Computed values

* Li<sub>3</sub>WO<sub>3</sub>N [P6<sub>3</sub>mc, #186], temperature: 300: r2SCAN κ<sub>L</sub>,c(300 K) from DFT (r2SCAN) + phonon BTE 17.44 W/mK